Computed values

At the EAM (force field) level, cubic W2Cu (Fm-3m) shows a cell volume per atom of 17.2 A^3/atom.
Experimentally, CaTiO3 (Pnma) has a band gap of 3.4 eV (ceramic, approximate). At the r²SCAN level, cubic calcium titanate (Pm-3m) shows a calculated band gap Eg of 2.34 eV.
According to PBE+D3(BJ), WMoS2Se2 (P-6m2) (+2% uniaxial strain along [1-100]) has a ⟨ε⊥⟩ of -0.340 %.
Experimentally, BaTiO3 (P4mm) has a band gap of 3.25 eV. At the HSE level, orthorhombic perovskite barium titanate shows a calculated band gap Eg of 3.44 eV.
At the PET-MAD-S 1.6 (machine-learned potential) level, orthorhombic Nb2CuAl (Pmmm) (remark: without LO-TO splitting) shows a highest Γ-point phonon frequency of 346 cm-1.
At the RPBE level, tetragonal TaNbC2 (P4/mmm) shows an incompressibility of 307 GPa.
According to GGA-PBE, ZrCoH3 (Cmcm) has a formation enthalpy of -0.41 eV/atom.
According to GGA-PBE, thortveitite-type magnesium pyroarsenate (under uniaxial strain of +1% in the [100] direction) has a maximum distance from As to its first-shell neighbors of 1.744 Å and a ⟨ε⊥⟩ of -0.266 %.